First-principles data

KNaMg3O4 [P-1] | r2SCAN | shear modulus of elasticity: 40 GPa | Young modulus: 103 GPa